Simulation summary

formula  symmetry  system  method  remark  net magnetic moment [μB per atom]  experimental value
orthorhombic Fe3Ni3O8  Imm2  uniaxial strain ∥ [001]: +0.8%  GGA-PBEsol  doubtful  0.43  -
tetragonal Mn2OSe  P-4m2  -  mBJ  -  0.00  -
CdMnTe2  Cm  +0.75% shear strain between [100] and [010]  rSCAN  -  0.00  -
orthorhombic Fe2MnNi9  Cmmm  (100) plane strained biaxially by -1.5%  GGA-PBE  -  1.20  -
monoclinic CoRuSi2  P21  -  GGA-PBE  -  0.18  -
Fe4Pt  R-3m  on the lattice of Fe4Co  r²SCAN  -  2.31  -
Eu2CdZn  P4/mmm  at 1 GPa  GGA-PBEsol  -  3.50  -
CoSi  Pnma  -  GGA-PBE  -  0.13  -
NaVCr3O8  Cm  -  PBE+U  -  0.61  -
tetragonal Co2Fe5Ni2Pd  P4/mmm  uniaxial strain ∥ [001]: +1.5%  vdW-DF-C09  -  1.90  -
rhombohedral B3C3Ce  R3m  -  r²SCAN  -  0.11  -
orthorhombic GaMg14V  Amm2  -  PW91  -  0.20  -
orthorhombic NbO8TaV2  Imm2  ε = -2.4% along [010], all other strain components zero  GGA-PBE  -  0.33  -
cubic Fe4TiY  F-43m  -  r²SCAN  doubtful  1.11  -
monoclinic PtTe4Ti  P2/m  -  LDA  -  0.00  -
rhombohedral Au3Fe3O8  R32  (0001) plane strained biaxially by -3%  GGA-PBE  -  0.56  -
Cu2FeSnS4  I-42m  -  LDA  -  0.43  -
MnO  I-4m2  +1.5% biaxial strain in the (001) plane  r²SCAN  -  0.00  -
orthorhombic CoGe3Nb3Ru2  Ima2  -  GGA-PBE  -  0.00  -
Fe7Co4Ni3  P4/mmm  +1% uniaxial strain along [001]  GGA-PBE  -  1.99  -
tetragonal CuF6MnNa2  P4mm  -  r²SCAN  -  0.00  -
L12 Ni3Pt  Pm-3m  -  r²SCAN  -  0.70  saturation moment per atom 0.38 μB (Cu3Au type (L1_2), ordered, annealed, ordered; extrapolated to 0 K)
monoclinic CrF3O3V2  P21  -  r²SCAN  -  0.78  -
rhombohedral CaHfO6Ru2  R32  -  GGA-PBEsol  -  0.19  -